Formula & Method & Remark & Distance from P to the nearest W atom, charge state q = -2 [Å] & q$_{Bader}$(P), charge state -2 [e] \\
\hline
adjacent Nb_W–P_Se complex in free-standing monolayer 2H-WSe$_2$ & HSE06 hybrid DFT & such sites, shapes and spins missed their lab check & 2.44 & -0.72 \\